Simulation summary

[r2SCAN+rVV10] C17H16N2 (space group I41): distance to the next valence band = 0.00 eV
[r2SCAN meta-GGA] K2Cr2O7 (space group C2/c): distance to the next valence band = 0.00 eV
[r2SCAN meta-GGA] BaZrGeO5 (space group C2/c): distance to the next valence band = 0.00 eV
[r2SCAN+rVV10] CH5N3 (space group P212121): distance to the next valence band = 0.00 eV
[r2SCAN+rVV10] RbCaSbCl6 (space group P312): distance to the next valence band = 1.24 eV
[r2SCAN meta-GGA] RbAgBiF5 (space group C2/c): distance to the next valence band = 0.20 eV
[r2SCAN+rVV10] C24H8 (space group Cmc21): distance to the next valence band = 0.00 eV
[r2SCAN+rVV10] Y7CoCl12 (space group R-3): distance to the next valence band = 0.00 eV